DFT results

Calculations on an yttrium substitutional on zirconium (Y_Zr) in B1 ZrC (substituted fraction x = 1/16) with DFT (PBEsol) yield a lattice constant a of 4.682 Å, a mean distance from the doped site to its 6 nearest neighbours of 2.401 Å and a change in volume per atom of 1.187 %.

With DFT (PBEsol), we obtain for cubic ordered Cd0.75Zn0.25Te (P-43m, no. 215) a lattice constant a of 6.385 Å, a density of 5.824 g/cm³, a mean distance to the nearest neighbour of 2.708 Å and a mean distance from Te to its 4 nearest neighbours of 2.766 Å.

Calculations on tetragonal HfZrBa2O6 (P4/mmm, no. 123) with DFT (r2SCAN) yield a lattice constant a of 4.191 Å, a lattice constant c of 8.383 Å, a density of 7.222 g/cm³, a mean distance to the nearest neighbour of 2.265 Å and a mean distance from Hf to its 6 nearest neighbours of 2.092 Å.

Calculations on rhombohedral CaMgO2 (R-3m, no. 166) with DFT (PBEsol) yield a lattice constant a of 3.184 Å and a lattice constant c of 15.61 Å.

With DFT (PBE), we obtain for monoclinic ordered Si0.5Ge0.5 (P2_1/m, no. 11) (-1.2% in-plane biaxial strain, (001)-oriented (pseudocubic {110})) a lattice constant a of 5.532 Å, a lattice constant b of 3.925 Å and a lattice constant c of 7.990 Å.

With DFT (r2SCAN), we obtain for Cd3SeTe2 (P31m) a lattice constant a of 7.854 Å and a lattice constant c of 7.427 Å.

Calculations on Cl substituting for O (next to 1 Ge) in Sn2GeSiO8 (I-4) (6.25% Cl) with DFT (PBEsol) yield a lattice constant a of 4.883 Å, a lattice constant c of 11.11 Å, a mean distance from the doped site to its nearest neighbour of 2.391 Å and a change in volume per atom of 9.129 %.

Calculations on α-ThSiO4 with DFT (r2SCAN) yield a lattice constant a of 7.151 Å, a lattice constant c of 6.328 Å, a density of 6.653 g/cm³, a mean distance to the nearest neighbour of 1.760 Å and a mean distance from Th to its 8 nearest neighbours of 2.421 Å. In experiments on it, a = 7.143, c = 6.327 Å (thorite (zircon type), 298 K, X-ray diffraction) and the density is 6.668 g/cm³ (thorite (zircon type), 298 K, X-ray diffraction).